* reaction RuCp2* + O* → Ru(cyclo[CCHCHCHCH])(Cp)* + OH* on Ru(10-11): r2SCAN+rVV10//rev-vdW-DF2 (remark: this method puts whole depositions too far uphill) energy of reaction with all species adsorbed separately -2.58 eV
* S⁺ fragment ion production via e⁻ + H<sub>2</sub>CS → CH<sub>2</sub> + S⁺ + 2e⁻ in the gas phase: ωB97M-V//ωB97X-D3(BJ) (remark: not checked against measurements) 0 K thermochemical limit for the reaction 16.04 eV
* a-In–Ga–Zn–O with cation ratio In:Ga:Zn = 3:1:1, O atom (neighbours Ga at 1.98 Å (which has 5 O), Zn at 1.99 Å (4 O), In at 2.08 Å (5 O), In at 2.20 Å (6 O)), quenched sample no. 1, free of defects, convolved with a 1 eV broadening function, energies calibrated on the observed peak of ZnO: r2SCAN with a full core hole (remark: such values missed their lab check; a learned potential made the glass) rising-edge energy at 0.25 Mb in the O K-edge absorption spectrum 532.07 eV, absorption-weighted mean photon energy ⟨E⟩ at the O K edge from 528 to 548 eV 538.85 eV, oxygen K-edge absorption peak energy (1st of 3 peaks) 535.3 eV, position of the 2nd of 3 oxygen K-edge absorption peaks 540.0 eV, O K-edge absorption peak energy (3rd of 3 peaks) 546.2 eV
* tetragonal (P42/nmc) HfO2 with In on 12.5% of the cation sites and Ta on 12.5% of the cation sites, stress-free, one quasi-random Hf24In4Ta4O64 cell: DFT-r2SCAN (remark: the same calculation in r2SCAN+rVV10 missed its lab check; the tetragonal cell is distorted, and is tetragonal only on average) ΔE vs. Pca2_1 54.4 meV per formula unit
* a-SiO<sub>2</sub> with an OH site density of 4.1 sites/nm², reaction [CH3O3S]* + Hf(NMe2)4 → NMe2* + [CH3O3S]Hf(NMe2)3 (Hf(NMe2)4 = tetrakis(dimethylamido)hafnium) at a full inhibitor layer of methanesulfonic acid (bound by MeSO3H + OH* → CH3SO3* + H2O; 3.4 per nm²), less one molecule per cell,, 1.45 nm² surface unit cell: ωB97M-V//r2SCAN+rVV10 (remark: not checked against measurements; one patch of a glass that a learned potential made; the slab has a lower form) final-state energy with products adsorbed, relative to reactants at infinite separation -1.55 eV
* clean TiN(100), surface Ti atom (bonded to 5 N, and to F of the adsorbate; 0.1 Å above the adsorbate-free surface's top heavy atom; one of 2 alike) beside reacted F2 (split into 2 × F (on Ti)), at a coverage of 0.86/nm²: r2SCAN on r2SCAN+rVV10 geometries (remark: other products may be lower) ground-state partial charge on Ti from Bader analysis 2.04 e, Q<sub>Bader</sub> of Ti (final state, incl. core-hole charge) 1.69 e
* amorphous-phase InGaZnO<sub>4</sub>, O atom (bonded to 2 In and 1 Ga; 3.44 Å from the defect) at interstitial H (charge +1; as a hydroxyl; nearest metals Zn at 2.2 Å, Ga at 2.4 Å, In at 2.7 Å, Ga at 2.8 Å and In at 2.9 Å): DFT-r2SCAN (remark: such values missed their lab check; a learned potential made the glass) C_Q(¹⁷O) 5.89 MHz, quadrupole asymmetry parameter η 0.48
* a-In–Ga–Zn–O with cation ratio In:Ga:Zn = 2:3:1, Ga atom (bonded to 6 O; to 5 O without the defect; 2.44 Å from the defect) at interstitial H (charge -1; as a hydroxyl; nearest metals Ga at 2.3 Å, Ga at 2.4 Å, Ga at 2.5 Å, In at 2.5 Å and In at 2.8 Å): DFT-r2SCAN (remark: not checked against measurements; a learned potential made the glass; it may ionize in a larger cell; metals trap two of the electrons, and in HSE06 such forms are almost never as stable as charge +1; without the cell's charged background, about 0.2 eV higher per unit of positive charge; with the core hole its sign may differ) initial-state ΔBE(Ga 1s) vs. the Ga mean in the defect-free film -0.69 eV, initial-state gallium 1s core-electron binding energy minus that of the same atom without the defect -0.24 eV
* rearranged bare monoclinic HfO<sub>2</sub>(001) after replacement of 5.7 O/nm² with 2 F each, reaction O(surface) + 2 HF(g) → 2 F(surface) + H2O(g), surface unit cell of 1.05 nm²: HSE06//r2SCAN+rVV10 (remark: not checked against measurements) coverage-averaged reaction energy, 0 → this coverage -2.18 eV, ΔE<sub>r</sub> averaged over the coverage interval starting at 2.8 nm⁻² and ending at this coverage -1.81 eV
* the reaction cyclo[C(CH2)CCHCHCH]* → cyclo[C(CH)CCHCHCH]* + H* on Pt(111): harmonic transition-state theory on RPBE//rev-vdW-DF2 200 °C forward rate constant, log10(k/s⁻¹) 5.6, 300 °C forward rate constant, log10(k/s⁻¹) 7.0, 400 °C forward rate constant, log10(k/s⁻¹) 8.0, log10 k<sub>b</sub> (s⁻¹ per site, unit coverages) at 300 °C 6.8
* Al(acac)(CH<sub>3</sub>)<sub>2</sub>/Mo(321), acac: acetylacetonate: r2SCAN+rVV10//rev-vdW-DF2 (remark: the same calculation in rev-vdW-DF2 missed its lab check on binding energies; some starts fell apart, so it may be short-lived) Gibbs free energy change on adsorption (harmonic) at 200 °C and 10 Pa -2.58 eV, Gibbs free energy change on adsorption (harmonic) at 300 °C and 10 Pa -2.24 eV, Gibbs free energy change on adsorption (harmonic) at 400 °C and 10 Pa -1.92 eV
* fluorinated (-111)-oriented slab of monoclinic ZrO<sub>2</sub> with 18.0 × 10¹⁴ fluorine atoms per cm², ligand transfer F* + Si(CH3)4 → CH3* + SiF(CH3)3, which hands CH3 to a top Zr atom (originally bonded to 5 F and 3 O), surface unit cell of 1.33 nm²: r2SCAN+rVV10 (remark: other bonds change too; the starting site has a lower form; the surface is metastable, as it has a lower form) r(C-Zr) at the TS, bond formed 2.28 Å, r(Si-F) at the TS, bond formed 2.35 Å, silicon-carbon distance in the transition-state geometry, for the bond that breaks 2.82 Å, lower bound on the imaginary-mode wavenumber of the transition state 132 cm^-1
* α-alumina (space group R-3c), F on the O site neighboring F on the O site, most favourable atomic arrangement for each defect charge: DFT-r2SCAN (remark: not checked against measurements) relaxation volume of the defect with charge 0 10.4 Å3, formation energy sensitivity to equibiaxial tensile strain in the (001) plane for the defect with charge 0, ∂E<sub>form</sub>/∂ε -368 meV/%, dE_f/dε for uniaxial stress ∥ [100] (ε > 0 in tension, q = 0, min. over orientations) -157 meV/%, strain derivative of the defect formation energy for uniaxial stress along [100] (tensile strain positive), charge state 0, maximum over defect orientations -75 meV/%
* isolated neutral Ne–P diatomic system, lowest electronic state located, positive if the negative end points away from P: scalar-relativistic r2SCAN net electric dipole at a pair distance of 0.1 Å 3.67 D, net electric dipole at a pair distance of 0.125 Å 3.13 D, net electric dipole at a pair distance of 0.15 Å 2.63 D, net electric dipole at a pair distance of 0.2 Å 1.90 D, net electric dipole at a pair distance of 0.25 Å 1.52 D, net electric dipole at a pair distance of 0.3 Å 1.41 D
* wurtzite AlN doped with 16.7% Gd on the cation sites, film orientation (0001), -3% biaxial strain, Al<sub>40</sub>Gd<sub>8</sub>N<sub>48</sub> simulation cell, one quasi-random structure: DFT-PBEsol (remark: not checked against measurements) c-axis longitudinal speed of sound under open-circuit conditions 8.57 km s⁻¹
* an O vacancy in amorphous Ga-Zn oxide (Ga:Zn = 1:1), mean over samples: HSE06 (relaxed in HSE06) (remark: a learned potential made the glass; not checked against measurements) migration energy for long-range transport measured from the global-minimum site, charge state +2 1.84 eV
* clean 2×1 surface of pseudomorphic Ge<sub>0.875</sub>Sn<sub>0.125</sub>(001) with the Ge in-plane lattice parameter (in-plane strain −1.9%), reaction AsH3(g) → AsH2* + H* (dissociative adsorption) at the two atoms of one dimer (bare Ge and bare Ge), surface cell area 2.56 nm²: transition-state theory on HSE06-D3(BJ)//r2SCAN+rVV10 (remark: r2SCAN+rVV10 missed its lab check on barriers; one random arrangement of the alloy) log10 of the rate in s⁻¹ per unoccupied site for gas-phase reactant at 1 Torr crossing the barrier at 300 °C 3.1, log10 of the rate in s⁻¹ per unoccupied site for gas-phase reactant at 1 Torr crossing the barrier at 400 °C 3.0, log10 of the rate in s⁻¹ per unoccupied site for gas-phase reactant at 1 Torr crossing the barrier at 500 °C 2.9, log10[k(300 °C)/s⁻¹], starting from the adsorbed state 5.9, log10[k(400 °C)/s⁻¹], starting from the adsorbed state 6.9, log10[k(500 °C)/s⁻¹], starting from the adsorbed state 7.6
* amorphous In-Ga-Zn oxide (In:Ga:Zn = 4:2:3), O atom (neighbours Ga at 1.89 Å (which has 4 O), Ga at 2.11 Å (5 O), In at 2.16 Å (5 O), Zn at 2.17 Å (4 O); 1.68 Å from the defect) at an O vacancy (charge +2; the missing O was bonded to 1 In, 1 Ga and 1 Zn; nearest metals Zn at 2.0 Å, Ga at 2.5 Å, In at 2.5 Å, Zn at 3.2 Å and Ga at 3.6 Å), 1 eV broadening, energy scale calibrated to ZnO's measured peak: r2SCAN with half a core hole (remark: such values missed their lab check; a learned potential made the glass) rising-edge energy at 0.25 Mb in the O K-edge absorption spectrum 532.59 eV, absorption-weighted mean photon energy ⟨E⟩ at the O K edge from 528 to 548 eV 538.63 eV, oxygen K-edge absorption peak energy (1st of 3 peaks) 534.6 eV, position of the 2nd of 3 oxygen K-edge absorption peaks 537.5 eV, O K-edge absorption peak energy (3rd of 3 peaks) 546.4 eV
* amorphous In-Ga mixed oxide with a molar In-to-Ga ratio of 3:1, O atom (neighbours Ga at 1.88 Å (which has 4 O), Ga at 1.94 Å (5 O), In at 2.12 Å (5 O); 2.93 Å from the defect) at an O vacancy (charge 0; the missing O was bonded to 3 In and 1 Ga; nearest metals Ga at 1.6 Å, In at 1.9 Å, In at 2.4 Å, In at 2.5 Å and In at 3.7 Å), broadening width 1 eV, energies corrected to reproduce the experimental peak in ZnO: r2SCAN with a full core hole (remark: such values missed their lab check; a learned potential made the glass) rising-edge energy at 0.25 Mb in the O K-edge absorption spectrum 531.44 eV, absorption-weighted mean photon energy ⟨E⟩ at the O K edge from 528 to 548 eV 539.17 eV, oxygen K-edge absorption peak energy (1st of 5 peaks) 532.9 eV, position of the 2nd of 5 oxygen K-edge absorption peaks 534.7 eV, O K-edge absorption peak energy (3rd of 5 peaks) 539.7 eV, oxygen K-edge absorption peak energy (4th of 5 peaks) 541.6 eV
* gaseous RuH(O)3(OSi(OSiH3)3): ωB97X-D3(BJ) (remark: a species has a lower, rearranged form) dipole moment 2.24 D
* SiFI3(ads) on Si-terminated WSi2(112), tetragonal phase: optB88-vdW//rev-vdW-DF2 (remark: the same calculation in rev-vdW-DF2 missed its lab check) energy of adsorption (negative = exothermic) -0.87 eV, E<sub>form</sub> using HF, SiH<sub>4</sub>, HI and H<sub>2</sub> gases as references -4.14 eV
* MgO (space group Fm-3m), Gd on Mg's site, charge +1, no free-carrier scattering, 1e20 defects/cm³: PBEsol (partly with r2SCAN force constants) + T-matrix and Boltzmann transport (remark: the same calculation in r2SCAN missed its lab check on dopants that give free carriers) average phonon-defect relaxation rate 1/τ at 2 THz, mass mismatch only 6.3 ns⁻¹, average phonon-defect relaxation rate 1/τ at 3 THz, mass mismatch only 180 ns⁻¹, average phonon-defect relaxation rate 1/τ at 4 THz, mass mismatch only 290 ns⁻¹, average phonon-defect relaxation rate 1/τ at 6 THz, mass mismatch only 50 ns⁻¹, average phonon-defect relaxation rate 1/τ at 8 THz, mass mismatch only 25 ns⁻¹, average phonon-defect relaxation rate 1/τ at 12 THz, mass mismatch only 20 ns⁻¹
* gaseous BBr3(CO)⁺, doublet, cation of: tribromo(carbonyl)boron: ωB97X-D3(BJ) length of the shortest bond between central B and ligand Br 1.900 Å, longest centre–ligand distance r<sub>max</sub>(B–Br) 2.004 Å, d(B–C) 1.627 Å, smallest ∠(Br–B–Br) 88 deg, maximum Br–B–Br valence angle 122 deg, Br–B–C valence angle 108 deg
* A15 Mo3Pt (space group Pm-3n), r2SCAN structure: LAK + Boltzmann transport with a constant mean free path (remark: the same calculation in r2SCAN missed its lab check; the lattice has imaginary phonons at 295 K in one or more functionals) apparent charge-carrier density from the modulus of the mean Hall constant at 295 K 18.2 ×10²² cm⁻³, 295 K Hall mobility per nm of MFP 0.354 cm2/V·s
* a-In–Ga–Zn–O with cation ratio In:Ga:Zn = 1:3:2, Ga atom (bonded to 5 O; 3.46 Å from the defect) at an O vacancy holding one H (charge -1; as H on metal; the missing O was bonded to 2 In, 1 Ga and 1 Zn; nearest metals In at 2.0 Å, In at 2.2 Å, Ga at 2.2 Å, Zn at 2.3 Å and Ga at 3.5 Å): HSE06 on r2SCAN geometries (remark: such values missed their lab check; a learned potential made the glass; metals trap two of the electrons, and in HSE06 such forms are almost never as stable as charge +1) C_Q (e²qQ/h) of ⁷¹Ga -14.5 MHz
* β-silicon nitride, Ge on the Si site neighboring interstitial H, charge +1, atom: Si with 4 N at 1.70 to 1.81 Å, 2.2 Å from the defect: r2SCAN ΔSCF (remark: such values missed their lab check; the frozen core may make Si's shifts 10 to 20% too large) change in silicon 2p binding energy from its perfect-crystal value 0.88 eV, initial-state component of the silicon 2p XPS chemical shift, referenced to the defect-free host 0.89 eV, ΔE<sub>B</sub>(Si 2p) due to final-state effects (vs. the pristine host) -0.01 eV
* Σ19 (331)[1-10] symmetric tilt grain boundary in fcc Au: DFT-PBEsol (remark: not checked against measurements) separation energy 1.86 J/m2
* electron-induced heterolytic cleavage ReOCl<sub>3</sub> → ReOCl<sub>2</sub>⁺ + Cl⁻ in the gas phase: B2GP-PLYP-D3(BJ)//ωB97X-D3(BJ) (remark: not checked against measurements; a ground state's spin is unsure) 0 K thermochemical limit for the reaction 8.71 eV
* tantalum (space group Im-3m), uniaxial strain ⊥ (111), zero transverse strain: DFT-r2SCAN ΔV/V<sub>0</sub> at 18% tensile strain 18.0 %, ΔV/V<sub>0</sub> at 21% tensile strain 21.0 %, ΔV/V<sub>0</sub> at 24% tensile strain 24.0 %
* a-In–Ga–Zn–O with cation ratio In:Ga:Zn = 1:1:2, O atom (neighbours Ga at 1.87 Å (which has 4 O), Zn at 1.94 Å (4 O), In at 2.07 Å (3 O); 3.43 Å from the defect) at an O vacancy (charge +1; the missing O was bonded to 1 In, 1 Ga and 2 Zn; nearest metals In at 1.6 Å, Zn at 2.3 Å, Zn at 2.5 Å, Ga at 2.7 Å and Zn at 3.5 Å): LAK on r2SCAN geometries (remark: a learned potential made the glass; this form is never the stable one in HSE06) s-orbital spin population in the atom's PAW sphere 0.003 electrons, p component of the local spin magnetization in the PAW sphere 0.061 electrons
* wurtzite GaN doped with 16.7% La on the cation sites, film orientation (0001), -1% biaxial strain, Ga<sub>40</sub>La<sub>8</sub>N<sub>48</sub> simulation cell, one quasi-random structure: DFT-PBEsol (remark: the same calculation in r2SCAN+rVV10 missed its lab check) ε∞ (E ⊥ c) 6.75, ε<sub>∞</sub>,∥ 6.93
* Hf<sub>0.5</sub>Zr<sub>0.5</sub>O<sub>2</sub> (polar orthorhombic Pca2₁) doped with Y on 12.5% of the cation sublattice and charge-balanced by vacancies on 3.12% of O sites, fully relaxed, single Hf<sub>14</sub>Zr<sub>14</sub>Y<sub>4</sub>O<sub>62</sub> SQS: r2SCAN+rVV10 calculated density 7.773 g cm⁻³, effective polar phonon frequency 286 cm^-1